DFT results

Q: What does HSE06 give for V$_2$Al (I4/mmm, no. 139)?
A: The average DOS within approximately ±0.2 eV of the Fermi level is 0.492 states/eV per atom, the average band velocity magnitude at E$_F$ is 4.589 10⁵ m/s, the Voigt–Reuss–Hill shear modulus is 104.2 GPa, the E$_{Hill}$ is 258.5 GPa, the elastic constant C$_{11}$ is 277.8 GPa and the elastic constant C$_{12}$ is 145.9 GPa.

Task: estimate the r2SCAN result for Bi2CN2O2 (P-3m1).
Answer: atomic volume 15.6 Å^3/atom

Q: What does RPA@r2SCAN give for NaBaP (F-43m, no. 216)?
A: The formation energy from the elements is -0.92 eV per atom.

Q: What does PBEsol give for GaSiO$_3$ (P-31m, no. 162) (under +0.75% shear between [1-100] and [0001])?
A: The calculated electronic band gap is 3.75 eV.

Q: What does r2SCAN+SOC give for CoNi$_2$Ga (P4/mmm, no. 123) ((001)-plane biaxial strain: -3%)?
A: The magnetic moment per atom is 0.54 μB per atom.

Task: estimate the r2SCAN+D3(BJ) result for C13H6F4O4Se (P212121).
Answer: formation energy from the elements -0.49 eV per atom

Q: What does r2SCAN+rVV10 give for Sr$_4$Sn$_3$O$_{10}$ (I4/mmm, no. 139) ((100)-plane biaxial strain: +2.4%)?
A: The orientationally averaged effective hole mass (harmonic average) is 1.336 m_0.

Task: estimate the DD-RSH-CAM result for Ag$_6$PNbS$_8$ (P-4m2, no. 115).
Answer: calculated electronic band gap 3.50 eV

Q: What does HSE06 give for ordered CuS$_{0.5}$Te$_{0.5}$ (I-42d, no. 122)?
A: The formation energy from the elements is -0.08 eV per atom.

Q: What does rev-vdW-DF2 give for VSn$_3$S$_2$Se$_6$ (P3m1, no. 156)?
A: The formation energy from the elements is -0.42 eV per atom.

Q: What does LDA give for CaRuN3 (Cmcm)?
A: The calculated electronic band gap is 0.00 eV.

Q: What does PBEsol+DMFT give for GaCoF$_6$ (R-3, no. 148)?
A: The largest paramagnetic-state d-shell local moment at long times is 3.819 μB and the largest instantaneous d-shell magnetic moment is 3.841 μB.